{"formula": "tetragonal BeZnSe₂", "sg": "P4̄m2", "case": "neutral Be on the Zn site, 32 atoms per supercell, pure elements as reference", "xc": "r2SCAN+D3(BJ)", "formation energy E_f [eV]": -0.18}
{"formula": "cubic MgZrPtPd(110) surface", "sg": "F4̄3m", "case": "6.9 Å thin film", "xc": "r2SCAN+D3(BJ)+SOC", "work function φ [eV]": 4.06}
{"formula": "monoclinic Ni₅Si₂", "sg": "P2/m", "case": "Ni-site Au (11-fold site), 1 out of 20", "xc": "HSE06 hybrid DFT", "ΔE_sub [eV]": 1.03}
{"formula": "Ti2CrCoPt2Al2", "sg": "P-4m2", "case": "Mn substituting for Pt (site 1 of 2), 1 in 8", "xc": "PBEsol+DMFT", "maximum long-time d-shell magnetic moment in the paramagnetic phase [μB]": 0.866, "maximum instantaneous local moment of a d shell [μB]": 2.148}